Relaxed structures from a DFT study of a Si vacancy near the interface of pseudomorphic Ge on Si(001)

They can include metastable forms and reference structures, such as a clean host or a free molecule. Learned potentials proposed many of the starting structures, and made any amorphous part.

A periodic cell (Ge240Si239, charge -2), relaxed in HSE06:
479
Lattice="12.174 12.174 0 -12.174 12.174 0 0 0 33.8162" pbc="T T T"
Ge -0.616 1.824 0.697
Ge 3.035 3.041 0.696
Ge -1.835 5.478 0.694
Ge 1.818 6.693 0.695
Ge -6.703 7.912 0.696
Ge 5.47 7.909 0.694
Ge -3.052 9.129 0.694
Ge 9.123 9.128 0.696
Ge 0.601 10.345 0.696
Ge -7.922 11.563 0.697
Ge 4.253 11.561 0.693
Ge -4.27 12.781 0.695
Ge 7.906 12.78 0.695
Ge -0.616 13.999 0.697
Ge 3.038 15.216 0.696
Ge -5.487 16.432 0.695
Ge 6.69 16.434 0.696
Ge -1.834 17.651 0.697
Ge 1.82 18.869 0.697
Ge 0.601 22.521 0.698
Ge -0.002 0.001 2.166
Ge -1.22 3.653 2.163
Ge 2.432 4.869 2.164
Ge 6.084 6.086 2.164
Ge -2.438 7.305 2.163
Ge 1.215 8.521 2.163
Ge -7.308 9.739 2.165
Ge 4.867 9.737 2.162
Ge -3.655 10.957 2.164
Ge 8.519 10.956 2.164
Ge -0.002 12.174 2.163
Ge -8.525 13.392 2.165
Ge 3.65 13.389 2.161
Ge -4.873 14.608 2.164
Ge 7.302 14.608 2.163
Ge -1.22 15.826 2.165
Ge 2.432 17.043 2.164
Ge 6.084 18.261 2.163
Ge -2.438 19.479 2.165
Ge 1.215 20.697 2.166
Ge -3.044 3.043 3.626
Ge 0.607 4.262 3.627
Ge 4.259 5.479 3.627
Ge -4.262 6.696 3.627
Ge -0.61 7.913 3.627
Ge -9.132 9.133 3.63
Ge 3.042 9.13 3.626
Ge -5.48 10.348 3.627
Ge 6.694 10.347 3.626
Ge -1.827 11.565 3.627
Ge 10.346 11.566 3.628
Ge -10.349 12.785 3.63
Ge 1.825 12.783 3.626
Ge -6.697 14.001 3.628
Ge 5.477 13.999 3.625
Ge -3.044 15.217 3.628
Ge 0.608 16.435 3.628
Ge 4.26 17.652 3.627
Ge -4.262 18.868 3.628
Ge -0.61 20.087 3.628
Ge 1.222 2.439 5.094
Ge -3.648 4.871 5.091
Ge 0.005 6.09 5.093
Ge 3.656 7.307 5.092
Ge -4.866 8.523 5.091
Ge 7.308 8.523 5.091
Ge -1.212 9.741 5.093
Ge -9.735 10.962 5.095
Ge 2.44 10.958 5.091
Ge -6.084 12.176 5.092
Ge 6.091 12.175 5.09
Ge -2.43 13.393 5.093
Ge 9.743 13.393 5.092
Ge 1.221 14.61 5.092
Ge -7.3 15.829 5.093
Ge 4.873 15.826 5.091
Ge -3.647 17.044 5.094
Ge 0.002 18.262 5.092
Ge 3.655 19.479 5.092
Ge -1.214 21.915 5.093
Ge -0.604 1.829 6.558
Ge 3.05 3.05 6.56
Ge -1.82 5.48 6.556
Ge 1.833 6.7 6.56
Ge -6.692 7.915 6.556
Ge 5.483 7.916 6.557
Ge -3.038 9.132 6.555
Ge 9.135 9.132 6.557
Ge 0.617 10.351 6.558
Ge -7.907 11.573 6.561
Ge 4.267 11.567 6.556
Ge -4.256 12.785 6.557
Ge 7.918 12.784 6.557
Ge -0.601 14.001 6.56
Ge 3.049 15.218 6.557
Ge -5.473 16.438 6.559
Ge 6.701 16.435 6.555
Ge -1.819 17.651 6.561
Ge 1.829 18.871 6.557
Ge 0.613 22.526 6.558
Ge -1.208 3.657 8.023
Ge 2.448 4.878 8.028
Ge -6.078 6.088 8.019
Ge -2.424 7.308 8.02
Ge 1.233 8.529 8.026
Ge -7.297 9.743 8.019
Ge 4.882 9.745 8.023
Ge -3.641 10.96 8.02
Ge 8.532 10.96 8.023
Ge -12.165 12.179 8.024
Ge 0.016 12.177 8.026
Ge -8.509 13.403 8.028
Ge 3.664 13.394 8.023
Ge -4.859 14.613 8.022
Ge 7.314 14.611 8.021
Ge -1.203 15.826 8.029
Ge 2.442 17.045 8.021
Ge -6.077 18.267 8.023
Ge -2.427 19.481 8.022
Ge 1.224 20.699 8.021
Ge -3.033 3.045 9.487
Ge 0.62 4.267 9.487
Ge 4.275 5.492 9.495
Ge -4.25 6.697 9.483
Ge -0.596 7.92 9.484
Ge -9.123 9.136 9.484
Ge 3.061 9.139 9.494
Ge -5.469 10.353 9.482
Ge 6.708 10.352 9.49
Ge -1.814 11.569 9.485
Ge 10.358 11.569 9.489
Ge -10.337 12.791 9.488
Ge 1.845 12.783 9.494
Ge -6.681 14.018 9.496
Ge 5.491 14 9.489
Ge -3.033 15.22 9.489
Ge 0.627 16.431 9.497
Ge 4.27 17.652 9.482
Ge -4.252 18.877 9.49
Ge -0.601 20.091 9.486
Ge 0.018 6.097 10.949
Ge -4.854 8.527 10.944
Ge -9.73 10.962 10.949
Ge -6.074 12.18 10.947
Ge 4.882 15.828 10.949
Ge 0.009 18.264 10.949
Ge 3.664 19.48 10.942
Ge 1.232 2.444 10.954
Ge -3.639 4.873 10.95
Ge 3.68 7.321 10.965
Ge 7.322 8.53 10.958
Ge -1.199 9.746 10.951
Ge 2.465 10.963 10.967
Ge 6.108 12.178 10.958
Ge -2.416 13.395 10.951
Ge 9.753 13.397 10.955
Ge 1.25 14.606 10.967
Ge -7.28 15.85 10.968
Ge -3.641 17.048 10.951
Ge -1.206 21.916 10.953
Ge -0.592 1.83 12.418
Ge 3.061 3.059 12.417
Ge -1.809 5.486 12.409
Ge 1.847 6.708 12.414
Ge -6.681 7.917 12.404
Ge 5.507 7.932 12.441
Ge -3.029 9.139 12.41
Ge 0.63 10.354 12.418
Ge -7.901 11.572 12.409
Ge 4.296 11.567 12.44
Ge -4.247 12.791 12.41
Ge 7.933 12.783 12.425
Ge -0.587 14.001 12.418
Ge 3.085 15.201 12.442
Ge 6.706 16.435 12.412
Ge -5.456 16.473 12.443
Ge -1.818 17.657 12.414
Ge 1.84 18.871 12.405
Ge -3.029 21.315 12.425
Ge 0.619 22.528 12.416
Ge 0.002 0.001 13.885
Ge -1.198 3.664 13.874
Ge 2.464 4.891 13.882
Ge -6.076 6.092 13.869
Ge -2.418 7.313 13.872
Ge 1.245 8.532 13.884
Ge -7.29 9.742 13.867
Ge 4.925 9.758 13.924
Ge -3.635 10.965 13.874
Ge 8.548 10.965 13.899
Ge 0.034 12.18 13.886
Ge -8.513 13.398 13.871
Ge 3.725 13.385 13.93
Ge -4.86 14.617 13.872
Ge 7.319 14.614 13.881
Ge -1.204 15.829 13.873
Ge 2.447 17.043 13.868
Ge -6.035 18.309 13.931
Ge -2.425 19.481 13.881
Ge 1.231 20.694 13.869
Ge -3.026 3.049 15.327
Ge 0.633 4.273 15.331
Ge -4.247 6.702 15.329
Ge -0.589 7.92 15.334
Ge -9.117 9.134 15.325
Ge 3.076 9.14 15.349
Ge -5.467 10.357 15.33
Ge -1.805 11.574 15.336
Ge -10.337 12.788 15.332
Ge -6.688 14.011 15.332
Ge -3.037 15.228 15.33
Ge 0.623 16.434 15.334
Ge 4.271 17.65 15.329
Ge -0.597 20.091 15.327
Ge 4.289 5.503 15.352
Ge 6.754 10.367 15.41
Ge 10.365 11.571 15.372
Ge 1.867 12.78 15.352
Ge 5.57 13.958 15.422
Ge -4.216 18.957 15.423
Ge 1.225 2.443 16.793
Ge -3.639 4.876 16.791
Ge 0.026 6.097 16.802
Ge 3.712 7.336 16.828
Ge -4.858 8.529 16.793
Ge -1.187 9.749 16.802
Ge -9.733 10.955 16.791
Ge 2.504 10.966 16.827
Ge -6.085 12.182 16.796
Ge -2.427 13.401 16.796
Ge 9.731 13.416 16.815
Ge 1.234 14.609 16.801
Ge -7.295 15.833 16.803
Ge 4.886 15.828 16.796
Ge -3.643 17.051 16.798
Ge 0.005 18.26 16.791
Ge 3.656 19.477 16.792
Ge -1.212 21.888 16.815
Ge 7.451 8.637 16.963
Ge 6.276 12.171 16.963
Si -0.592 1.805 18.185
Si 3.045 3.043 18.193
Si -1.809 5.475 18.198
Si 1.862 6.71 18.203
Si -6.692 7.92 18.194
Si 5.547 7.964 18.239
Si -3.026 9.136 18.195
Si 0.651 10.354 18.205
Si -7.918 11.572 18.191
Si 4.349 11.566 18.24
Si -4.259 12.789 18.196
Si -0.599 14 18.201
Si 3.061 15.216 18.205
Si -5.471 16.446 18.204
Si 6.705 16.441 18.196
Si -1.822 17.651 18.198
Si 1.824 18.877 18.199
Si 0.606 22.549 18.185
Si 9.268 9.351 18.462
Si 8.157 12.69 18.462
Si -1.231 3.63 19.538
Si 2.434 4.867 19.549
Si -6.081 6.093 19.543
Si -2.412 7.309 19.545
Si -7.319 9.742 19.542
Si -3.654 10.959 19.545
Si 11.868 12.073 19.534
Si -8.619 13.362 19.545
Si -4.902 14.602 19.549
Si 7.325 14.616 19.533
Si -1.226 15.821 19.548
Si 2.433 17.044 19.545
Si -2.419 19.484 19.534
Si 1.187 20.704 19.537
Si 1.285 8.541 19.562
Si 5.06 9.802 19.627
Si 0.011 12.173 19.551
Si 3.679 13.393 19.56
Si -6.071 18.273 19.561
Si 9.458 11.269 20.251
Si -10.535 12.722 20.826
Si 0.593 4.249 20.889
Si 4.261 5.48 20.9
Si -4.253 6.703 20.898
Si -0.575 7.921 20.897
Si 3.143 9.161 20.906
Si -5.491 10.35 20.895
Si 7.011 10.453 20.92
Si -1.826 11.564 20.901
Si 1.84 12.781 20.905
Si -6.759 13.983 20.886
Si 5.508 13.994 20.912
Si -3.065 15.214 20.902
Si 9.114 15.215 20.918
Si 0.603 16.429 20.904
Si 4.262 17.653 20.901
Si -4.247 18.892 20.912
Si -0.629 20.079 20.919
Si 3.016 21.305 20.889
Si 9.611 13.193 22.023
Si -1.442 21.995 22.023
Si 1.151 2.386 22.219
Si -0.008 6.078 22.249
Si -9.825 10.957 22.218
Si -6.127 12.17 22.247
Si -7.338 15.813 22.25
Si 3.634 19.48 22.247
Si -3.658 4.875 22.254
Si 3.65 7.304 22.261
Si -4.881 8.524 22.251
Si 7.287 8.542 22.269
Si -1.221 9.734 22.255
Si 2.439 10.952 22.262
Si 6.087 12.149 22.269
Si -2.452 13.387 22.255
Si 1.213 14.603 22.257
Si 4.868 15.821 22.253
Si -3.669 17.046 22.254
Si -0.009 18.253 22.256
Si -0.741 1.727 23.464
Si 0.44 22.523 23.464
Si 2.989 3.015 23.578
Si -1.838 5.473 23.606
Si 1.814 6.689 23.602
Si -6.714 7.913 23.603
Si 5.469 7.906 23.613
Si -3.053 9.124 23.607
Si 0.604 10.342 23.609
Si -7.978 11.557 23.578
Si 4.253 11.567 23.615
Si -4.29 12.775 23.602
Si 7.9 12.801 23.596
Si -0.621 13.995 23.61
Si 3.037 15.219 23.612
Si -5.502 16.425 23.603
Si 6.688 16.438 23.612
Si -1.839 17.646 23.613
Si 1.808 18.868 23.608
Si -3.046 21.283 23.596
Si -1.261 3.58 24.885
Si 2.406 4.846 24.946
Si -7.345 9.743 24.945
Si 8.502 10.951 24.935
Si 12.116 12.156 24.894
Si -8.556 13.381 24.948
Si 1.135 20.728 24.886
Si 6.065 6.076 24.965
Si -2.446 7.297 24.965
Si 1.205 8.513 24.965
Si 4.855 9.734 24.967
Si -3.673 10.951 24.959
Si -0.012 12.167 24.966
Si 3.639 13.39 24.97
Si -4.891 14.602 24.962
Si 7.29 14.607 24.967
Si -1.232 15.82 24.967
Si 2.421 17.045 24.967
Si 6.07 18.262 24.963
Si -2.454 19.472 24.967
Si 0.561 4.22 26.269
Si 4.234 5.459 26.311
Si -4.277 6.694 26.32
Si -0.623 7.906 26.32
Si 3.03 9.124 26.322
Si -5.511 10.345 26.307
Si 6.688 10.346 26.312
Si -1.845 11.559 26.318
Si 10.321 11.558 26.298
Si -10.402 12.766 26.273
Si 1.812 12.781 26.325
Si -6.725 13.99 26.309
Si 5.464 14.002 26.324
Si -3.062 15.21 26.321
Si 9.115 15.214 26.311
Si 0.595 16.431 26.323
Si 4.245 17.652 26.323
Si -4.28 18.858 26.32
Si -0.627 20.082 26.311
Si 2.978 21.311 26.27
Si 1.188 2.417 27.65
Si -0.024 6.056 27.649
Si -9.774 10.955 27.65
Si -3.663 4.865 27.672
Si 3.633 7.29 27.671
Si -4.893 8.523 27.67
Si 7.287 8.517 27.672
Si -1.234 9.733 27.677
Si 2.42 10.951 27.678
Si -6.11 12.169 27.67
Si 6.074 12.169 27.674
Si -2.451 13.385 27.678
Si 9.723 13.383 27.665
Si 1.202 14.606 27.682
Si -7.326 15.814 27.673
Si 4.854 15.826 27.681
Si -3.67 17.036 27.679
Si -0.014 18.261 27.674
Si 3.613 19.491 27.65
Si -1.238 21.912 27.665
Si -0.628 1.819 29.025
Si 3.015 3.028 29.018
Si -1.841 5.473 29.03
Si 1.802 6.675 29.017
Si -6.727 7.916 29.017
Si 5.462 7.904 29.029
Si -3.064 9.128 29.031
Si 9.115 9.126 29.029
Si 0.593 10.343 29.035
Si -7.944 11.559 29.016
Si 4.249 11.561 29.034
Si -4.281 12.777 29.031
Si 7.9 12.779 29.03
Si -0.625 13.996 29.037
Si 3.029 15.216 29.039
Si -5.498 16.425 29.033
Si 6.684 16.432 29.032
Si -1.841 17.649 29.032
Si 1.81 18.868 29.032
Si 0.587 22.518 29.025
Si -1.23 3.646 30.387
Si 2.418 4.857 30.382
Si 6.073 6.081 30.39
Si -2.449 7.302 30.387
Si 1.201 8.507 30.381
Si -7.325 9.739 30.383
Si 4.856 9.731 30.389
Si -3.667 10.954 30.391
Si 8.509 10.953 30.389
Si -0.013 12.17 30.394
Si 12.159 12.17 30.387
Si -8.542 13.384 30.383
Si 3.641 13.387 30.393
Si -4.885 14.603 30.392
Si 7.294 14.606 30.39
Si -1.23 15.825 30.393
Si 2.422 17.044 30.393
Si 6.068 18.264 30.381
Si -2.448 19.476 30.39
Si 1.202 20.696 30.388
Si 0.596 4.255 31.748
Si 4.245 5.47 31.745
Si -4.277 6.696 31.744
Si -0.622 7.909 31.749
Si 3.028 9.12 31.744
Si -5.496 10.345 31.746
Si 6.684 10.343 31.748
Si 10.336 11.562 31.75
Si -10.363 12.778 31.749
Si -6.714 13.993 31.747
Si -4.273 18.865 31.75
Si 3.029 21.302 31.749
Si -1.839 11.563 31.752
Si 1.815 12.779 31.753
Si 5.469 13.997 31.751
Si -3.057 15.215 31.751
Si 9.12 15.215 31.75
Si 0.597 16.434 31.753
Si 4.251 17.651 31.75
Si -0.621 20.085 31.751
Si 1.208 2.432 33.104
Si -3.663 4.87 33.101
Si -0.009 6.084 33.103
Si 3.642 7.298 33.102
Si -4.88 8.521 33.102
Si 7.296 8.519 33.104
Si -1.226 9.737 33.104
Si 2.425 10.949 33.102
Si -9.749 10.955 33.105
Si -6.099 12.171 33.104
Si 6.079 12.17 33.104
Si -2.444 13.39 33.106
Si 9.731 13.389 33.105
Si 1.21 14.607 33.106
Si -7.315 15.821 33.102
Si 4.863 15.825 33.105
Si -3.661 17.042 33.106
Si -0.009 18.261 33.107
Si 3.644 19.478 33.105
Si -1.226 21.912 33.106
